Computed values

Compound, Symmetry, Functional, Result
CdReO4F, #12, r2SCAN with spin–orbit coupling, magnitude of the valence-band spin splitting 0.00 meV; k-linear spin-splitting coefficient of the valence band 0.00 eV Å; conduction-band spin splitting 0.00 meV; spin-splitting coefficient αCB 0.00 eV Å
In4SnSe7, #31, r2SCAN+rVV10 shifted to the HSE06 gap, computed optical absorption onset relative to Eg 0.07 eV; threshold energy for direct absorption of 10 per micrometer 2.67 eV; direct contribution to the absorption coefficient at 589 nm 0.00 per μm; η_max of an ideal 0.5 μm thick solar cell (direct transitions only) 14.7 %
Pt4AlSi, #123, DFT (r2SCAN), nearest-neighbour Pt–Si distance 2.46 Å; nearest-neighbour Pt–Al distance 2.50 Å
CrPaOsO6, P-31c, r2SCAN+U, magnitude of the spin contribution to the chromium magnetic moment in the presence of SOC 2.38 Bohr magnetons; magnitude of the spin contribution to the osmium magnetic moment in the presence of SOC 0.90 Bohr magnetons; total spin magnetic moment with spin-orbit coupling 1.11 μB per formula unit
K3YU2O9, #164, r2SCAN shifted to the HSE06 gap with spin–orbit coupling, threshold energy for direct absorption of 1 per micrometer 3.62 eV; computed optical absorption onset relative to Eg 0.18 eV; threshold energy for direct absorption of 10 per micrometer 4.51 eV; direct contribution to the absorption coefficient at 589 nm 0.00 per μm; η_max of an ideal 0.5 μm thick solar cell (direct transitions only) 0.8 %
NiCuZn2, #123, DFT (r2SCAN), Ni-3d N(EF) per eV per Ni atom 0.69; Cu-3d N(EF) per eV per Cu atom 0.085; Zn-3d N(EF) per eV per Zn atom 0.009
Cs3LiMg2Br8, #164, r2SCAN+rVV10, me* (∥ ab) 0.38 m₀; electron m* (∥ c) 0.37 m₀
BaP, P-62m, r2SCAN+rVV10 shifted to the HSE06 gap, ordinary refractive index at 589 nm 2.84; refractive index nc at 589 nm 3.54